Calculated properties

formula  symmetry  system  theory  work function [eV]
Cu1 Hf1 In1 Pd1  F-43m  (110) surface, d_slab = 9.1 Å  HSE06 hybrid DFT  4.3
Fe5Pt4Pd  P4/mmm  (110) surface, 5.7 Å film  DFT (PBEsol)  5.0